Computed values

r2SCAN+U gives K4Mn3F10 (I4/mmm) a net spin moment of 0.00 μ_B/atom.

r2SCAN+U+rVV10 gives MnPtI6 (P-31m) a net spin moment of 0.00 μ_B/atom.

r2SCAN meta-GGA predicts that Bi2RhSc (P4/nmm) has a net spin moment of 0.00 μ_B/atom.

r2SCAN meta-GGA gives CuGaTi (P63/mmc) a net spin moment of 0.00 μ_B/atom.

r2SCAN+U predicts that SrCrF6 (Fm-3m) has a net spin moment of 0.25 μ_B/atom.

r2SCAN meta-GGA predicts that VCo6Zn5 (Cmmm) has a net spin moment of 0.00 μ_B/atom.

r2SCAN meta-GGA gives ScSi3V4 (Amm2) a net spin moment of 0.02 μ_B/atom.

r2SCAN meta-GGA gives CoFeP2Zr4 (Pm) a net spin moment of 0.00 μ_B/atom.

r2SCAN+rVV10 gives InSe2V (Cm) a net spin moment of 0.50 μ_B/atom.

r2SCAN+rVV10 gives CsPuVS4 (P21/m) a net spin moment of 0.86 μ_B/atom.

r2SCAN+U predicts that CaCrIO2 (C2/m) has a net spin moment of 0.00 μ_B/atom.

r2SCAN meta-GGA gives Be2CeH8Na (R-3) a net spin moment of 0.08 μ_B/atom.

r2SCAN meta-GGA predicts that Fe4La2Sb5 (Cm) has a net spin moment of 0.00 μ_B/atom.

r2SCAN+U predicts that Ca2MnO6V (P21/m) has a net spin moment of 0.00 μ_B/atom.

r2SCAN+U predicts that Na4Ni(P2O7)F2 (Imma) has a net spin moment of 0.00 μ_B/atom.

r2SCAN+U predicts that Na2O6PuSc (R-3) has a net spin moment of 0.00 μ_B/atom.